Calculated properties

With optB88-vdW, we obtain for orthorhombic Zr2IrPtSi2 (100) (Pmn2_1, No. 31) (film thickness 5.8 Å) a work function Φ of 4.6 eV.

With MS0, we obtain for cubic CsRbMnI6 (F-43m, No. 216) a net magnetization of 0.3 μB per atom.

Calculations on monoclinic Sr5N2Se2 (C2/m, No. 12) with DFT (PBEsol) yield a bulk modulus B_0 of 48 GPa.

With DFT (PBEsol), we obtain for rhombohedral RuIr3 (10-10) (R-3m, No. 166) (film thickness 7.8 Å) a specific surface energy of 3.2 J/m2.

With SevenNet-0 (machine-learned potential), we obtain for monoclinic Ca6O5F (C2/m, No. 12) (remark: without LO-TO splitting) an ω_max(Γ) of 343 cm-1.

With r2SCAN+D3(BJ), we obtain for Br incorporated on the O sublattice (4-fold site) in tetragonal Ti4O5 (I4/m, No. 87) (1-in-20 replacement) an electronic density of states near the Fermi level (within about 0.4 eV) of 0.390 states/eV per atom.

Calculations on a freestanding sheet of hexagonal PbAt2 (P6_3mc, No. 186) (1 monolayer) with hybrid DFT (HSE06) yield a computed band gap of 2.7 eV.

With hybrid DFT (HSE06), we obtain for B incorporated on the N sublattice in hexagonal Zr3InN2 (P6_3/mmc, No. 194) (1-in-12 replacement) a ΔE_sub of 1.8 eV.

Calculations on orthorhombic YSc2N3 (Cmcm, No. 63) with PET-MAD-S 1.6 (machine-learned potential) (remark: without LO-TO splitting) yield an ω_max(Γ) of 601 cm-1.

With r2SCAN+SOC, we obtain for tetragonal Sc3Zn2In (110) (P4/mmm, No. 123) (film thickness 11.7 Å) a specific surface energy of 1.3 J/m2.

With BEEF-vdW, we obtain for monoclinic BaZnP (110) (C2/m, No. 12) (film thickness 11.7 Å) a computed band gap of 0.2 eV.

With DFT (PBEsol), we obtain for cubic KBaHgSb (110) (F-43m, No. 216) (film thickness 14.4 Å) an ionization potential of 3.1 eV.

With DFT (r2SCAN), we obtain for L21 MnFe2Ge (110) (film thickness 6.0 Å) (remark: doubtful: it includes the strain energy of another functional's geometry) a specific surface energy of 1.8 J/m2.

Calculations on cubic TiNb (110) (Pm-3m, No. 221) (film thickness 9.1 Å) with DFT (PBEsol) yield a work function Φ of 4.7 eV.

With DFT (r2SCAN), we obtain for cubic MgHfNiZn (110) (F-43m, No. 216) (film thickness 4.4 Å) a specific surface energy of 1.5 J/m2.

With DFT (r2SCAN), we obtain for Br substituting for Se (next to 2 Mo and 1 Sn) in a sheet of SnMoSe4 (1 in 24) a ΔE_sub of -0.6 eV.